DFT results

Compound	Space group	System	Theory	Remark	Result
In3AlAs4	P-43m	Pt interstitial, an ordered alloy	r2SCAN+rVV10 with HSE06 band edges	a lower state may be missing	highest stable charge 1 e; lowest stable charge 0.00 e
one added water molecule (whole or as two hydroxyls) in amorphous In-Zn oxide (In:Zn = 2:1)	-	-	DD-PBE0	a learned potential made the glass; not checked against measurements, and a related check on crystals missed	standard deviation over sites beside voids of the energy as two hydroxyls less that as the whole molecule 0.39 eV
monoclinic Ga2O3	-	pair made of a substitutional S impurity at the O site and a substitutional In impurity at the Ga site, charge +1, spin 1/2, on the O site with 3 Ga at a mean 1.91 Å and the Ga site with 6 O at a mean 2.00 Å, about C1 symmetry, nucleus: O with 3 Ga at 1.88 to 2.06 Å and 1 In at 2.18 Å, 3.05 Å from the atom with the most spin	HSE06	this charge is never the stable one	net p spin on the atom (in its PAW sphere) 0.021 electrons
second intermediate in the aqueous cleavage of the Si-H bond of SiH3-H by water (helped by NH3)	-	3 further explicit waters, etchant at 1 mol/L, associative path; at this point: with the bond broken and a new group on the center	B3LYP-D4/C-PCM	-	Si-H distance (bond to the leaving group) 3.437 Å; Si-O distance (new bond) 1.648 Å; angle between the new bond and the bond to the leaving group 37 degrees